HSE run on Ag1 Au4 Zr1 (F-43m, cubic) finished: bulk modulus = 141 GPa
HSE run on Nb1 Ni2 Rh1 (P4/mmm, tetragonal) finished: bulk modulus = 247 GPa
MACE-MPA-0 (machine-learned potential) run on Na3 O6 Sc1 Y2 (C2/m, monoclinic) finished: bulk modulus = 89 GPa
GGA-PBEsol run on lithium magnesium nitride (F-43m, cubic) finished: bulk modulus = 104 GPa
GGA-PBEsol run on CsYHgBr6 (P312) finished: bulk modulus = 12 GPa
PET-OMat-S (machine-learned potential) run on Al1 As3 B3 Sb1 (Cm, monoclinic) finished: bulk modulus = 94 GPa
GGA-PBEsol run on Mg1 P2 Pb1 (I-42d, tetragonal) finished: bulk modulus = 53 GPa
GGA-PBEsol run on Al3 Zn1 (Cmmm, orthorhombic) finished: bulk modulus = 83 GPa
GGA-PBEsol run on B3 In1 N4 (P-43m, cubic) finished: bulk modulus = 278 GPa
GGA-PBEsol run on ordered MgGe0.5Si0.5P2 (I-4, tetragonal) finished: bulk modulus = 72 GPa
GGA-PBEsol run on Sr2Cu2TiSe5 (C2/m) finished: bulk modulus = 54 GPa
GGA-PBEsol run on ordered AgGaTe0.5S1.5 (C2, monoclinic) finished: bulk modulus = 63 GPa
N12 run on Al4P2AsSb (Amm2) finished: bulk modulus = 76 GPa
GGA-PBEsol run on TiNbSnC (P-6m2) finished: bulk modulus = 166 GPa
PET-OMat-S (machine-learned potential) run on Ga7N2P4As (R3m) finished: bulk modulus = 81 GPa
GGA-PBEsol run on SrCaAu2Ga2 (P-3m1) finished: bulk modulus = 60 GPa